Simulation summary

formula  symmetry  theory  result
Fe5Co6Ir  Cmmm  r²SCAN  sizes of spin moments (with spin-orbit coupling, Fe) 3.07 μB; sizes of spin moments (with spin-orbit coupling, Co) 1.99 μB; sizes of spin moments (with spin-orbit coupling, Ir) 0.82 μB; net spin moment (with spin-orbit coupling) 26.82 μB per formula unit
TlMnTiCl6  Cc  r2SCAN+U+rVV10  sizes of spin moments (with spin-orbit coupling, Mn) 4.48 μB; sizes of spin moments (with spin-orbit coupling, Ti) 0.85 μB; net spin moment (with spin-orbit coupling) 6.00 μB per formula unit
Ni4Pt5Ag  P4/mmm  r²SCAN  sizes of spin moments (with spin-orbit coupling, Ni) 0.97 μB; net spin moment (with spin-orbit coupling) 5.26 μB per formula unit
Cs2Pu2HfSe6  C2/m  r2SCAN+rVV10  sizes of spin moments (with spin-orbit coupling, Pu) 4.64 μB; net spin moment (with spin-orbit coupling) 9.72 μB per formula unit
CrHf3S6  R-3  r²SCAN  sizes of spin moments (with spin-orbit coupling, Cr) 3.52 μB
Tl3Re2NBr10  I4/mmm  r2SCAN+rVV10  sizes of spin moments (with spin-orbit coupling, Re) 0.72 μB; sizes of spin moments (with spin-orbit coupling, N) 0.25 μB
BaCePb  P4/nmm  r²SCAN  sizes of spin moments (with spin-orbit coupling, Ce) 1.46 μB; net spin moment (with spin-orbit coupling) 2.06 μB per formula unit
FeIr3  C2/m  r²SCAN  sizes of spin moments (with spin-orbit coupling, Fe) 3.17 μB
Na4NiTeO6  P-1  r2SCAN+U  sizes of spin moments (with spin-orbit coupling, Ni) 1.69 μB; net spin moment (with spin-orbit coupling) 2.00 μB per formula unit
Ni4Pt3  Immm  r²SCAN  sizes of spin moments (with spin-orbit coupling, Ni) 0.90 μB; sizes of spin moments (with spin-orbit coupling, Pt) 0.39 μB; net spin moment (with spin-orbit coupling) 4.47 μB per formula unit
Rb2Bi2US6  C2/m  r2SCAN+rVV10  sizes of spin moments (with spin-orbit coupling, U) 1.77 μB
Cs2NpV3F12  C2/m  r2SCAN+U  sizes of spin moments (with spin-orbit coupling, Np) 3.33 μB; sizes of spin moments (with spin-orbit coupling, V) 2.02 μB; net spin moment (with spin-orbit coupling) 11.88 μB per formula unit